Formula  Space group  Case  Theory  Remark  Result
ordered Ge0.1Si0.9  R3m  +0.8% uniaxial strain along [0001]  PET-OMAD-S (machine-learned potential)  -  E_strained − E_unstrained 0.617 meV/atom; tension-positive uniaxial stress 1.204 GPa
LaAlGe  I41md  +1.5% uniaxial strain along [110]  PET-OMat-S (machine-learned potential)  -  E_strained − E_unstrained 1.993 meV/atom; tension-positive uniaxial stress 1.733 GPa
tsumoite (bismuth monotelluride)  -  -3% biaxial strain in the (0001) plane  GFN1-xTB (tight binding)  -  E_strained − E_unstrained 8.997 meV/atom; direction-averaged in-plane stress σ_ip (positive for tension) -1.554 GPa
ordered Si0.5Sn0.5  C2/c  +0.5% biaxial strain in the (001) plane  r2SCAN  -  E_strained − E_unstrained 0.469 meV/atom; direction-averaged in-plane stress σ_ip (positive for tension) 0.560 GPa
NbMoS4  P-6m2  +1% biaxial strain in the (0001) plane  WC  doubtful: it includes the strain energy of another functional's geometry  E_strained − E_unstrained 2.671 meV/atom
α-MoSi2  I4/mmm  -0.75% biaxial strain in the (110) plane  MACE-MPA-0 (machine-learned potential)  -  E_strained − E_unstrained 2.780 meV/atom; direction-averaged in-plane stress σ_ip (positive for tension) -4.436 GPa
GaFeO3  R32  -2.4% biaxial strain in the (11-20) plane  CHGNet 0.3.0 (machine-learned potential)  not the ground state  E_strained − E_unstrained 8.103 meV/atom; direction-averaged in-plane stress σ_ip (positive for tension) -5.558 GPa
palladium monoselenide (PdSe)  P42/m  +1% uniaxial strain along [100]  MACE-MPA-0 (machine-learned potential)  -  E_strained − E_unstrained 0.383 meV/atom; tension-positive uniaxial stress 0.590 GPa
LiGaCl4  C2/m  -3% uniaxial strain along [010]  PET-OMat-S+D3(BJ) (machine-learned potential)  -  E_strained − E_unstrained 3.972 meV/atom; tension-positive uniaxial stress -2.092 GPa
alpha-germanium monotelluride  -  +1% uniaxial strain along [11-20]  PBEsol  -  E_strained − E_unstrained 0.595 meV/atom; tension-positive uniaxial stress 0.763 GPa
Fe4Co2PtNi  C2/m  +2% biaxial strain in the (001) plane  EAM (force field)  -  E_strained − E_unstrained 8.027 meV/atom; direction-averaged in-plane stress σ_ip (positive for tension) 5.283 GPa
SnGe7Se5Te3  Pm  +4.5% biaxial strain in the (001) plane  rev-vdW-DF2  -  E_strained − E_unstrained 24.46 meV/atom; direction-averaged in-plane stress σ_ip (positive for tension) 2.971 GPa